Computed values

LAK on r²SCAN geometries gives a Zn atom (neighbours O at 2.01, 2.01, 2.05 and 2.12 Å; nearest metal Ga at 2.68 Å; 2.0 Å from the defect) at an O vacancy (charge +1; the missing O was bonded to 2 Ga and 1 Zn; nearest metals Ga at 1.8 Å, Zn at 2.0 Å, Ga at 2.6 Å, Ga at 3.0 Å and Zn at 3.5 Å) in a-InGaZnO4 (cooling rate 3 K/ps) (remark: not checked against measurements; a learned potential made the glass; the isotropic part lacks core polarization; this form is never the stable one in HSE06) an isotropic ⁶⁷Zn hyperfine coupling of 31.5 MHz, a principal ⁶⁷Zn hyperfine value (smallest in size) of 27.9 MHz, a principal ⁶⁷Zn hyperfine value (middle in size) of 28.7 MHz and a principal ⁶⁷Zn hyperfine value (largest in size) of 37.9 MHz. r2SCAN gives a Zn atom (neighbours O at 1.95, 2.01, 2.03 and 2.15 Å; nearest metal Zn at 2.79 Å; 3.93 Å from the defect) at interstitial H (charge 0; as H on metal; nearest metals Zn at 1.7 Å, Zn at 1.7 Å, Zn at 2.4 Å, Zn at 2.7 Å and Zn at 2.8 Å) in In-Zn-O in the amorphous phase (In:Zn at. ratio 1:5) (remark: a learned potential made the glass; the isotropic part lacks core polarization; this form is never the stable one in HSE06) an isotropic ⁶⁷Zn hyperfine coupling of -7.7 MHz, a principal ⁶⁷Zn hyperfine value (smallest in size) of -6.0 MHz, a principal ⁶⁷Zn hyperfine value (middle in size) of -7.8 MHz and a principal ⁶⁷Zn hyperfine value (largest in size) of -9.4 MHz. LAK on r²SCAN geometries gives a Zn atom (neighbours O at 1.89, 1.90 and 2.00 Å; nearest metal Zn at 2.65 Å; 1.94 Å from the defect) at an O vacancy (charge +1; the missing O was bonded to 4 Zn; nearest metals Zn at 1.8 Å, Zn at 1.9 Å, Zn at 2.0 Å, Zn at 2.4 Å and Zn at 3.1 Å) in Ga-Zn-O in the amorphous phase (Ga:Zn at. ratio 1:5) (remark: not checked against measurements; a learned potential made the glass; the isotropic part lacks core polarization; this form is never the stable one in HSE06) an isotropic ⁶⁷Zn hyperfine coupling of 187 MHz, a principal ⁶⁷Zn hyperfine value (smallest in size) of 172 MHz, a principal ⁶⁷Zn hyperfine value (middle in size) of 177 MHz and a principal ⁶⁷Zn hyperfine value (largest in size) of 210 MHz. r2SCAN gives a Zn atom (neighbours O at 1.99, 2.00, 2.02, 2.26 and 2.35 Å; nearest metal Ga at 2.87 Å; 4.2 Å from the defect) at an O vacancy (charge +1; the missing O was bonded to 1 Ga and 2 Zn; nearest metals Ga at 1.5 Å, Zn at 2.1 Å, Zn at 2.2 Å, Ga at 2.9 Å and Ga at 3.2 Å) in amorphous Ga-Zn oxide (Ga:Zn = 1:1) (remark: not checked against measurements; a learned potential made the glass; the isotropic part lacks core polarization; this form is never the stable one in HSE06) an isotropic ⁶⁷Zn hyperfine coupling of 11.3 MHz, a principal ⁶⁷Zn hyperfine value (smallest in size) of 10.7 MHz, a principal ⁶⁷Zn hyperfine value (middle in size) of 11.1 MHz and a principal ⁶⁷Zn hyperfine value (largest in size) of 12.2 MHz. HSE06 on r²SCAN geometries gives a Zn atom (neighbours O at 1.89, 1.92, 2.02 and 2.16 Å; nearest metal Zn at 2.66 Å; 2.46 Å from the defect) at an O vacancy (charge +1; the missing O was bonded to 1 In and 2 Zn; nearest metals In at 1.4 Å, Zn at 2.5 Å, Zn at 2.8 Å, In at 3.0 Å and Zn at 3.2 Å) in amorphous In-Ga-Zn oxide (In:Ga:Zn = 2:1:3) (remark: not checked against measurements; a learned potential made the glass; the isotropic part lacks core polarization; this form is never the stable one in HSE06) an isotropic ⁶⁷Zn hyperfine coupling of -6.8 MHz, a principal ⁶⁷Zn hyperfine value (smallest in size) of -5.2 MHz, a principal ⁶⁷Zn hyperfine value (middle in size) of -6.8 MHz and a principal ⁶⁷Zn hyperfine value (largest in size) of -8.2 MHz. LAK on r²SCAN geometries gives a Zn atom (neighbours O at 1.92, 1.94 and 2.03 Å; nearest metal Zn at 2.84 Å; 1.9 Å from the defect) at an O vacancy (charge +1; the missing O was bonded to 4 Zn; nearest metals Zn at 1.9 Å, Zn at 2.1 Å, Zn at 2.3 Å, Zn at 3.1 Å and In at 3.5 Å) in amorphous In-Ga-Zn-O (In:Ga:Zn = 1:1:4) (remark: not checked against measurements; a learned potential made the glass; the isotropic part lacks core polarization; this form is never the stable one in HSE06) an isotropic ⁶⁷Zn hyperfine coupling of 158 MHz, a principal ⁶⁷Zn hyperfine value (smallest in size) of 148 MHz, a principal ⁶⁷Zn hyperfine value (middle in size) of 152 MHz and a principal ⁶⁷Zn hyperfine value (largest in size) of 173 MHz. r2SCAN gives a Zn atom (neighbours O at 1.91, 1.95, 2.03 and 2.03 Å; H at 1.78 Å; nearest metal In at 2.91 Å; 1.78 Å from the defect) at an O vacancy holding two H (charge +1; as two H on metals; the missing O was bonded to 3 In and 1 Zn; nearest metals In at 2.0 Å, Zn at 2.1 Å, In at 2.3 Å, In at 2.5 Å and Zn at 3.6 Å) in amorphous In-Ga-Zn-O (In:Ga:Zn = 2:1:2) (remark: a learned potential made the glass; the structure isn't a minimum in HSE06; the isotropic part lacks core polarization; this form is never the stable one in HSE06) an isotropic ⁶⁷Zn hyperfine coupling of -54.9 MHz, a principal ⁶⁷Zn hyperfine value (smallest in size) of -36.5 MHz, a principal ⁶⁷Zn hyperfine value (middle in size) of -59.5 MHz and a principal ⁶⁷Zn hyperfine value (largest in size) of -68.7 MHz. HSE06 on r²SCAN geometries gives a Zn atom (neighbours O at 1.87, 1.99 and 2.04 Å; nearest metal In at 2.66 Å; 3.06 Å from the defect) at an O vacancy holding one H (charge 0; as H on metal; the missing O was bonded to 3 Zn; nearest metals Zn at 1.6 Å, Zn at 1.7 Å, Zn at 2.8 Å, Zn at 3.1 Å and In at 3.2 Å) in In-Zn-O in the amorphous phase (In:Zn at. ratio 1:2) (remark: not checked against measurements; a learned potential made the glass; the isotropic part lacks core polarization; this form is never the stable one in HSE06) an isotropic ⁶⁷Zn hyperfine coupling of 318 MHz, a principal ⁶⁷Zn hyperfine value (smallest in size) of 305 MHz, a principal ⁶⁷Zn hyperfine value (middle in size) of 307 MHz and a principal ⁶⁷Zn hyperfine value (largest in size) of 343 MHz. LAK on r²SCAN geometries gives a Zn atom (neighbours O at 1.95, 1.96, 2.02 and 2.10 Å; H at 1.86 Å; nearest metal Zn at 2.88 Å; 1.86 Å from the defect) at interstitial H (charge 0; as H on metal; nearest metals Zn at 1.9 Å, Zn at 1.9 Å, Zn at 2.8 Å, Ga at 2.9 Å and Ga at 3.4 Å) in amorphous Ga-Zn oxide (Ga:Zn = 1:2) (remark: a learned potential made the glass; the structure isn't a minimum in HSE06; the isotropic part lacks core polarization; this form is never the stable one in HSE06) an isotropic ⁶⁷Zn hyperfine coupling of -37.2 MHz, a principal ⁶⁷Zn hyperfine value (smallest in size) of -22.9 MHz, a principal ⁶⁷Zn hyperfine value (middle in size) of -40.0 MHz and a principal ⁶⁷Zn hyperfine value (largest in size) of -48.8 MHz. LAK on r²SCAN geometries gives a Zn atom (neighbours O at 1.98, 2.00, 2.02 and 2.07 Å; nearest metal Zn at 2.71 Å; 1.96 Å from the defect) at an O vacancy (charge +1; the missing O was bonded to 1 In, 1 Ga and 2 Zn; nearest metals Ga at 1.9 Å, In at 2.0 Å, Zn at 2.0 Å, Zn at 2.8 Å and Zn at 2.9 Å) in amorphous In-Ga-Zn-O (In:Ga:Zn = 5:1:6) (remark: not checked against measurements; a learned potential made the glass; it may ionize in a larger cell; the isotropic part lacks core polarization; this form is never the stable one in HSE06) an isotropic ⁶⁷Zn hyperfine coupling of 25.2 MHz, a principal ⁶⁷Zn hyperfine value (smallest in size) of 21.0 MHz, a principal ⁶⁷Zn hyperfine value (middle in size) of 22.5 MHz and a principal ⁶⁷Zn hyperfine value (largest in size) of 32.1 MHz. LAK on r²SCAN geometries gives a Zn atom (neighbours O at 1.90, 1.99, 2.03 and 2.09 Å; nearest metal Ga at 3.03 Å; 4.69 Å from the defect) at an O vacancy holding one H (charge 0; as H on metal; the missing O was bonded to 1 In, 1 Ga and 1 Zn; nearest metals Zn at 1.9 Å, In at 2.2 Å, Ga at 2.9 Å, Zn at 3.3 Å and Zn at 3.7 Å) in amorphous In-Ga-Zn-O (In:Ga:Zn = 1:3:2) (remark: not checked against measurements; a learned potential made the glass; the isotropic part lacks core polarization; this form is never the stable one in HSE06) an isotropic ⁶⁷Zn hyperfine coupling of 13.6 MHz, a principal ⁶⁷Zn hyperfine value (smallest in size) of 12.7 MHz, a principal ⁶⁷Zn hyperfine value (middle in size) of 13.1 MHz and a principal ⁶⁷Zn hyperfine value (largest in size) of 15.2 MHz. LAK on r²SCAN geometries gives a Zn atom (neighbours O at 1.91, 1.92, 2.06 and 2.29 Å; nearest metal Ga at 2.95 Å; 4.7 Å from the defect) at an O vacancy (charge +1; the missing O was bonded to 1 Ga and 3 Zn; nearest metals Ga at 1.8 Å, Zn at 1.9 Å, Zn at 2.3 Å, Zn at 2.7 Å and Zn at 3.0 Å) in amorphous In-Ga-Zn-O (In:Ga:Zn = 1:3:6) (remark: not checked against measurements; a learned potential made the glass; the isotropic part lacks core polarization; this form is never the stable one in HSE06) an isotropic ⁶⁷Zn hyperfine coupling of 13.9 MHz, a principal ⁶⁷Zn hyperfine value (smallest in size) of 13.3 MHz, a principal ⁶⁷Zn hyperfine value (middle in size) of 13.6 MHz and a principal ⁶⁷Zn hyperfine value (largest in size) of 14.7 MHz.